Simulation summary

Pd$_{2}$TlSe$_{3}$ (P-3m1, no. 164), Ir atom occupying a Pd lattice site (Ir$_{Pd}$) (6-fold site), 1/12 substitution
functional: hybrid DFT (HSE06)
remark: doubtful: it includes the strain energy of another functional's geometry
substitution energy: 0.36 eV

Pt$_{4}$S$_{2}$Se$_{3}$Te$_{3}$ (Pm, no. 6)
functional: DFT (LDA)
density of states within about 0.4 eV of the Fermi level: 0.311 states/eV per atom

UAsTe (P4/nmm), (100) surface, 4.1 Å film
functional: DFT (r2SCAN)
remark: doubtful: the cell isn't fully relaxed
density of states within about 0.2 eV of the Fermi level: 0.860 states/eV per atom
spin polarisation near the Fermi level: 89.45 %
largest spin moment on one atom: 2.630 μB

BiAt (C2/m, no. 12), As atom occupying a Bi lattice site (As$_{Bi}$) (3-fold site), 1/12 substitution
functional: rVV10
substitution energy: 0.10 eV

TaV$_{3}$Te$_{8}$ (P-6m2, no. 187), neutral vacancy on the Te sublattice (v$_{Te}$) (site 2 of 4), supercell size: 36 atoms, reference: pure elements
functional: DFT (LDA)
remark: doubtful: it includes the strain energy of another functional's geometry
formation energy: 1.83 eV

MoCo$_{3}$Al$_{2}$(110) surface (P4/mmm, no. 123), 9.7-Å-thick slab
functional: hybrid DFT (HSE06)
remark: doubtful: it includes the strain energy of another functional's geometry
surface energy: 2.84 J/m²

MgScGa(10-10) surface (P6$_{3}$/mmc, no. 194), 8.2-Å-thick slab
functional: SCAN+rVV10
remark: doubtful: it includes the strain energy of another functional's geometry
surface energy: 1.79 J/m²

Hf$_{6}$MnSn$_{2}$ (P-62m, no. 189), Ga atom occupying a Sn lattice site (Ga$_{Sn}$), 1/6 substitution
functional: DFT-PBEsol
remark: doubtful
substitution energy: 0.07 eV

ZrRhAs (F-43m, no. 216)
functional: GAM
bulk modulus: 129 GPa

InRhO3 (Pnma), (100) surface, 5.4 Å film
functional: HISS
calculated smallest direct gap: 2.363 eV

AuCu$_{2}$(110) surface (I4/mmm, no. 139), 10.8-Å-thick slab
functional: DFT (r2SCAN)
work function: 4.94 eV

ZnBi2O6 (P-31m), neutral Zn-on-Bi antisite, 27-atom cell
functional: DFT (r2SCAN)
mean outward shift of the defect site's first shell of neighbours: -0.063 Å
largest shift of a host atom: 0.138 Å